Computed values

At the PBE level, ordered Mg0.5Zn0.5O(11-20) in R-3m (8.9 Å film) shows a CBM depth below vacuum of 3.41 eV. At the HSE06@PBE level, a nanosheet of ordered GeS0.5Se0.5 in P2_1/m (2 layers) shows a CBM depth below vacuum of 3.28 eV. At the PBEsol level, ordered Ge0.5Si0.5O2(0 0 1) in P2_1 (21.1 Å film) shows a CBM depth below vacuum of 5.26 eV. At the PBE level, chalcopyrite copper aluminum sulfide(1 1 0) (7.4 Å film) shows a CBM depth below vacuum of 3.64 eV. At the HSEsol level, CrCS(1 0 0) in Pmn2_1 (4.3 Å film) (remark: doubtful: this k-mesh is coarse for a metal) shows a CBM depth below vacuum of 4.12 eV. According to PBE, a nanosheet of BiSbSeTe2 in P2_1/m (3 layers) has a CBM depth below vacuum of 4.52 eV. According to HSE06, a sheet of InGaSeTe (remark: doubtful) has a CBM depth below vacuum of 4.09 eV. According to HSE06, a Zr atom occupying a Fe lattice site (Zr_Fe) in a sheet of iron(III) chloride (1 in 8) has a CBM depth below vacuum of 5.93 eV. According to PBE, a (110) film of GaP (about 10 Å thick, with As for the outermost P) has a CBM depth below vacuum of 4.09 eV. At the LDA level, a (010) thin film of KO3Cl (about 11 Å thick) shows a CBM depth below vacuum of 2.12 eV. At the AM05 level, LiBeAs(1 0 0) in P4/nmm (11.3 Å film) shows a CBM depth below vacuum of 2.92 eV. According to PBEsol+D3(BJ), hexagonal zinc(II) selenide(10-10) (10.5 Å film) has a CBM depth below vacuum of 4.01 eV. In the lab, ZnSe (F-43m) shows an electron affinity of 4.09 eV (approximate value). At the HSE06@PBE level, Na2PdC2(11-20) in P-3m1 (4.5 Å film) shows a CBM depth below vacuum of 1.82 eV. At the PBEsol level, ordered GaAs0.8Sb0.2(11-20) in R3m (8.1 Å film) shows a CBM depth below vacuum of 4.05 eV. According to PBE, antifluorite lithium sulphide(1 1 0) in Fm-3m (4.0 Å film) has a CBM depth below vacuum of 1.79 eV. According to r²SCAN, ordered Ba0.5Sr0.5Cl2(1 0 1) in P4/mmm (16.3 Å film) has a CBM depth below vacuum of 1.71 eV.